substrate-free Hf$_{0.5}$Zr$_{0.5}$O$_{2}$ film 6 cation layers thick, cut parallel to the (100) plane of the monoclinic P21/c crystal, layered Hf/Zr ordering, 2 adsorbed NH$_{3}$ per face, 27 Å² surface cell by r2SCAN on r2SCAN+rVV10 geometries (remark: not checked against measurements) -> surface formation energy (mean of both faces, relative to the crystal and free NH3 at 0 K) 0.49 J m⁻², E − E$_{ref}$ (ref.: bulk monoclinic P21/c with isolated NH$_{3}$ at 0 K) 139.1 meV per cation, average adsorption energy E$_{ads}$ per NH$_{3}$ molecule, referenced to the clean slab (negative if favourable) -1.155 eV
substrate-free HfO$_{2}$ film 5 cation layers thick, cut parallel to the ($\bar{1}$11) plane of the monoclinic P21/c crystal, surface loading of 1 HF for every 44 Å² of each face by one-shot HSE06 on r2SCAN+rVV10 orbitals and geometries (remark: not checked against measurements) -> surface formation energy (mean of both faces, relative to the crystal and free HF at 0 K) 0.44 J m⁻², E − E$_{ref}$ (ref.: bulk monoclinic P21/c with isolated HF at 0 K) 120.3 meV per cation, average adsorption energy E$_{ads}$ per HF molecule, referenced to the clean slab (negative if favourable) -1.870 eV
unsupported (100) nanosheet comprising 6 cationic layers of orthorhombic Pca21-ZrO$_{2}$, polar c axis, 1 O adsorbed as peroxide per 26 Å² cell on each surface by one-shot HSE06 on r2SCAN+rVV10 orbitals and geometries (remark: not checked against measurements; it may have no barrier to the lower form; only metastable) -> surface formation energy (mean of both faces, relative to the crystal and free O2 at 0 K) 1.52 J m⁻², E − E$_{ref}$ (ref.: bulk monoclinic P21/c with isolated O$_{2}$ at 0 K) 468.7 meV per cation, energy change on O$_{2}$ uptake by the bare film to form peroxide, per oxygen atom added (negative if favored) 0.234 eV, ionisation energy minus that of the adsorbate-free film (taken from the bulk valence band edge, mean of both sides) -0.10 eV